We ran DFT-r2SCAN on O vacancy near the amorphous Y2O3/amorphous SiO2 interface (1.3 Å deep in the a-Y2O3 layer measured from interface 1, bonded to 4 Y) (remark: one site in one model; the glass itself may hold the carrier; the same calculation in HSE06 missed its lab check) and found that its (+1/0) charge transition level above the a-Y2O3 VBM is 3.50 eV.